{"formula": "α-In2Se3-type In2SSe2 monolayer ordered Se-In-S-In-Se upward", "case": "in a form with sixfold metals and the middle anion off-centre, on its own relaxed lattice", "xc": "DFT-LDA", "remark": "not checked against measurements", "relative energy with respect to the polar structure [meV per 5-atom cell]": 3.09}
{"formula": "gas-phase dissociation GeH3(hmds) → GeH2(hmds) + H", "case": "hmds: bis(trimethylsilyl)amido", "xc": "ωB97M-V//ωB97X-D3(BJ)", "remark": "not checked against measurements", "BDE at 0 K [eV]": 3.44}